r2SCAN+rVV10 run on polar o-Hf0.5Zr0.5O2 co-doped on the cation sublattice with Sc (9.38%) and P (9.38%), 0 GPa, Hf13Zr13Sc3P3O64 quasirandom supercell, single configuration finished: effective CN of P = 4.3, average bond length of P = 1.599 Å, effective CN of O = 2.8, average bond length of O = 2.015 Å